{"formula": "Ti2RhC", "sg": "R-3m", "case": "neutral C vacancy, 28-atom cell", "xc": "DFT-r2SCAN", "average outward displacement of the defect's nearest neighbors [Å]": 0.094, "maximum host-atom displacement [Å]": 0.096}
{"formula": "Ge2Si", "sg": "P31m", "case": "neutral germanium vacancy (V_Ge) (next to 4 Ge), cell size N_atoms = 36", "xc": "DFT-r2SCAN", "average outward displacement of the defect's nearest neighbors [Å]": -0.161, "maximum host-atom displacement [Å]": 0.341}
{"formula": "BaBiCuTe3", "sg": "P-1", "case": "neutral copper vacancy (V_Cu), cell size N_atoms = 36", "xc": "DFT-r2SCAN", "average outward displacement of the defect's nearest neighbors [Å]": 0.064, "maximum host-atom displacement [Å]": 0.390}
{"formula": "Sr4Zn", "sg": "I4/mmm", "case": "neutral strontium vacancy (V_Sr) (13-fold site), cell size N_atoms = 25", "xc": "DFT-r2SCAN", "average outward displacement of the defect's nearest neighbors [Å]": -0.055, "maximum host-atom displacement [Å]": 1.673}
{"formula": "CdMgO6Sn4", "sg": "Cm", "case": "neutral tin vacancy (V_Sn) (site 4 of 4), cell size N_atoms = 36", "xc": "r2SCAN+D3(BJ)", "average outward displacement of the defect's nearest neighbors [Å]": 0.279, "maximum host-atom displacement [Å]": 0.950}
{"formula": "In3N8Sc5", "sg": "Pmmm", "case": "neutral nitrogen vacancy (V_N) (site 3 of 4), cell size N_atoms = 32", "xc": "DFT-r2SCAN", "average outward displacement of the defect's nearest neighbors [Å]": 0.048, "maximum host-atom displacement [Å]": 0.142}
{"formula": "As2CuNiSr2", "sg": "P-6m2", "case": "neutral copper on the arsenic site (Cu_As) (next to 3 Cu), cell size N_atoms = 24", "xc": "DFT-r2SCAN", "average outward displacement of the defect's nearest neighbors [Å]": 0.054, "maximum host-atom displacement [Å]": 0.054}
{"formula": "AuPd2Sc5", "sg": "I4/mcm", "case": "neutral scandium vacancy (V_Sc) (12-fold site), cell size N_atoms = 32", "xc": "DFT-r2SCAN", "average outward displacement of the defect's nearest neighbors [Å]": -0.048, "maximum host-atom displacement [Å]": 0.411}
{"formula": "AgPd7Se2", "sg": "I4/mmm", "case": "neutral palladium vacancy (V_Pd) (11-fold site), cell size N_atoms = 30", "xc": "DFT-r2SCAN", "average outward displacement of the defect's nearest neighbors [Å]": -0.030, "maximum host-atom displacement [Å]": 0.208}
{"formula": "AlMg3Sc4", "sg": "P4/mmm", "case": "neutral aluminum on the magnesium site (Al_Mg) (14-fold site), cell size N_atoms = 32", "xc": "DFT-r2SCAN", "average outward displacement of the defect's nearest neighbors [Å]": -0.038, "maximum host-atom displacement [Å]": 0.083}
{"formula": "EuRhSi3", "sg": "I4mm", "case": "neutral silicon vacancy (V_Si) (5-fold site), cell size N_atoms = 25", "xc": "DFT-PBEsol", "average outward displacement of the defect's nearest neighbors [Å]": 0.079, "maximum host-atom displacement [Å]": 0.129}
{"formula": "HfPdSi", "sg": "P2_1/m", "case": "neutral silicon vacancy (V_Si) (next to 6 Hf and 3 Pd), cell size N_atoms = 36", "xc": "DFT-r2SCAN", "average outward displacement of the defect's nearest neighbors [Å]": -0.061, "maximum host-atom displacement [Å]": 0.152}